Simulation summary

initially bare TiN(100), then modified (N replaced by 3 F: 1.4 per nm²), recoil ejection of F from the surface, kick along the outward normal to the F atom, which has 5 F-Ti bonds to the surface and lies 2.01 Å below the highest atom, 0.71 nm² cell at 0 K, one trajectory after a recoil of 9.946 eV by r2SCAN molecular dynamics => normal translational energy En of F at time 50.36 fs 2.26 eV, normal translational energy En of F at time 60.09 fs 1.93 eV, normal translational energy En of F at time 72.62 fs 1.72 eV